{"formula": "baddeleyite-type hafnia", "case": "vacancy on the Hf sublattice, spin state with total moment 1 μB for defect charge -3 and 0 μB for defect charge -4", "xc": "DFT (r2SCAN)", "remark": "one charge is never the lowest (negative U); the host also self-traps holes; from an extrapolated curve; such barriers missed their lab check, and real ones can be far lower", "ΔEb for hole capture, q = -4 (classical, from potential energy curves along the configuration coordinate) [eV]": 0.04, "Marcus hole-capture barrier, q = -4 [eV]": 0.00}